* PaPu3Rb3Se8 (R-3m): r2SCAN+rVV10 shifted to the HSE06 gap computed onset above band gap 0.00 eV, onset of direct absorption at 10 per μm 2.12 eV, direct absorption at 589 nm 8.5 per μm, efficiency of an ideal solar cell 0.5 μm thick by direct absorption 20.2 %
* I6Li2Sn (P-31m): r2SCAN shifted to the HSE06 gap + spin-orbit coupling computed onset above band gap 0.09 eV, onset of direct absorption at 10 per μm 2.46 eV, direct absorption at 589 nm 8.5 per μm, efficiency of an ideal solar cell 0.5 μm thick by direct absorption 29.5 %
* Li2PbRh2O6 (C2/m): r2SCAN shifted to the HSE06 gap computed onset above band gap 0.45 eV, onset of direct absorption at 10 per μm 2.79 eV, direct absorption at 589 nm 0.00 per μm, efficiency of an ideal solar cell 0.5 μm thick by direct absorption 7.3 %
* Pb2CuO2Cl2 (I4/mmm): r2SCAN+rVV10 shifted to the HSE06 gap computed onset above band gap 0.15 eV, onset of direct absorption at 10 per μm 3.04 eV, direct absorption at 589 nm 0.00 per μm, efficiency of an ideal solar cell 0.5 μm thick by direct absorption 6.2 %
* GeSb2Te4 (R3m): r2SCAN+rVV10 shifted to the HSE06 gap computed onset above band gap 0.04 eV, onset of direct absorption at 10 per μm 0.70 eV, direct absorption at 589 nm 110 per μm, efficiency of an ideal solar cell 0.5 μm thick by direct absorption 9.7 %
* KIr(HF2)F4 (P1): r2SCAN shifted to the HSE06 gap computed onset above band gap 0.02 eV, onset of direct absorption at 10 per μm 5.60 eV, direct absorption at 589 nm 0.00 per μm, efficiency of an ideal solar cell 0.5 μm thick by direct absorption 5.1 %
* MgMn4O8 (Pc): r2SCAN+U shifted to the HSE06 gap computed onset above band gap 0.48 eV, onset of direct absorption at 10 per μm 4.15 eV, direct absorption at 589 nm 0.00 per μm, efficiency of an ideal solar cell 0.5 μm thick by direct absorption 10.1 %
* InO6RuSr2 (P21/c): r2SCAN shifted to the HSE06 gap computed onset above band gap 0.27 eV, onset of direct absorption at 10 per μm 3.08 eV, direct absorption at 589 nm 0.00 per μm, efficiency of an ideal solar cell 0.5 μm thick by direct absorption 5.7 %
* Se3Sn2 (Cc): r2SCAN+rVV10 shifted to the HSE06 gap computed onset above band gap 0.35 eV, onset of direct absorption at 10 per μm 1.82 eV, direct absorption at 589 nm 25 per μm, efficiency of an ideal solar cell 0.5 μm thick by direct absorption 22.4 %
* MoO4U (Cmmm): r2SCAN+U shifted to the HSE06 gap computed onset above band gap 0.57 eV, onset of direct absorption at 10 per μm 3.32 eV, direct absorption at 589 nm 1.2 per μm, efficiency of an ideal solar cell 0.5 μm thick by direct absorption 16.2 %
* AsCl6Cs (C2/c): r2SCAN+rVV10 shifted to the HSE06 gap computed onset above band gap 0.21 eV, onset of direct absorption at 10 per μm 3.03 eV, direct absorption at 589 nm 0.00 per μm, efficiency of an ideal solar cell 0.5 μm thick by direct absorption 7.2 %
* MoO7P2 (P21/c): r2SCAN+U shifted to the HSE06 gap computed onset above band gap 0.03 eV, onset of direct absorption at 10 per μm 2.29 eV, direct absorption at 589 nm 2.2 per μm, efficiency of an ideal solar cell 0.5 μm thick by direct absorption 15.7 %